Calculated properties

At the DFT (PBEsol) level, YSc3O8 (space group Cm) (+1.6% biaxial strain in the (010) plane) (remark: without LO-TO splitting) shows a highest zone-center phonon of 921 cm-1.
According to DFT (PBEsol), Fr2MoOI5 (space group I4mm, No. 107) (-4.5% uniaxial deformation along [110]) (remark: not the ground state; without LO-TO splitting) has a highest zone-center phonon of 961 cm-1.
According to DFT (LDA), BaCu2Al intermetallic (space group R-3m, No. 166) (+1.5% uniaxial deformation along [0001]) (remark: without LO-TO splitting) has a highest zone-center phonon of 339 cm-1.
According to DFT (PBEsol), TaSi (tantalum silicide) (space group Pnma, No. 62) (+1% strain along the [001] axis, no transverse cell relaxation) (remark: without LO-TO splitting) has a highest zone-center phonon of 437 cm-1.